According to rev-vdW-DF2, MoO$_{2}$F$_{2}$* + Zn* → MoO$_{2}$F* + ZnF* over Mo(110) at an Zn precoverage of 14.3 per nm² (1.12 nm² cell) (remark: this method missed its lab check on clean surfaces' barriers; the clean surface's value is doubtful; the barrier may be too low, as DFT didn't follow the whole path; only an estimate, as no saddle converged) has a TS energy shift, covered minus clean surface, gas-referenced of 3.15 eV.

According to optB88-vdW//rev-vdW-DF2, the reaction Ir(hfac)(CO)2* → Ir(CO)2* + hfac* on Ir(111) precovered with 5.0 O per nm² (1.61 nm² cell, hfac: hexafluoroacetylacetonate) (remark: the same calculation in rev-vdW-DF2 missed its lab check on clean surfaces' barriers; the barrier may be far too high, as the path may not begin at the reactant's lowest pose; DFT didn't follow the whole path; the clean surface's value is doubtful) has a TS energy shift, covered minus clean surface, gas-referenced of 0.99 eV.